{"formula": "monoclinic HfO2", "case": "Ag substituting for Hf (Ag_Hf), charge 0, spin 1/2, about C1 symmetry, nucleus: Ag with 4 O at 1.94 to 2.01 Å, part of the defect, 3.0 Å from the atom with the most spin", "xc": "HSE06", "remark": "transition-metal guests' couplings missed their lab check", "smallest-magnitude principal value of the ¹⁰⁷Ag hyperfine tensor [MHz]": 1.52, "principal ¹⁰⁷Ag hyperfine coupling constant of intermediate magnitude [MHz]": 2.76, "¹⁰⁷Ag A-tensor principal component (largest in magnitude) [MHz]": 3.14, "core-polarization contribution to the ¹⁰⁷Ag Fermi-contact hyperfine term [MHz]": 0.21}